bare amorphous InGaZnO4, surface Ga atom (bonded to 3 O, and to Co of the adsorbate; 1.9 Å below the adsorbate-free surface's top heavy atom) beside intact adsorbed CoCp(CO)2, coverage 0.86 per nm² / HSE06 ΔSCF on r2SCAN+rVV10 geometries (remark: its lab check passed, but had no case like this; one small patch, and a learned potential made the glass; a bond of the surface opens) / core-level Ga 2p3/2 binding-energy shift (relative to the substrate's own line): -0.50 eV
uncovered (0001) face of ruthenium, surface Ru atom (bonded to H and 9 Ru; level with the adsorbate-free surface's top heavy atom) beside reacted Ta(NMe2)5 (split into C8H24N4Ta (on Ru) and C2H6N (on Ru)), coverage 0.99 per nm² / r2SCAN ΔSCF on r2SCAN+rVV10 geometries (remark: its lab check passed, but had no case like this; other products may be lower) / core-level Ru 3d5/2 binding energy (from the Fermi level, calibrated to one measured line): 279.69 eV / core-level Ru 3d5/2 binding-energy shift (relative to the substrate's own line): -0.31 eV / initial-state part of the Ru 3d5/2 shift (relative to the substrate's own line): -0.27 eV / final-state (screening) part of the Ru 3d5/2 shift (relative to the substrate's own line): -0.04 eV
amorphous MoN / r²SCAN (remark: not checked against measurements; a learned potential made the glass) / density: 7.95 g/cm³ / rough bulk modulus: 240 GPa
clean (001)-oriented Si0.25Ge0.75 surface with a 2×1 surface unit cell, reaction SiH4(g) → SiH3* + H* (dissociative adsorption) at the two atoms of one dimer (bare Si and bare Si), 2.51 nm² cell / r2SCAN+rVV10 (remark: one random arrangement of the alloy) / zero-point correction to the activation barrier (from the adsorbed state): -0.02 eV / zero-point correction to the transition-state energy (relative to the separated reactants): 0.02 eV / zero-point correction to the adsorption energy before reaction: 0.03 eV / zero-point correction to the reaction energy (from the separated reactants to the product): 0.05 eV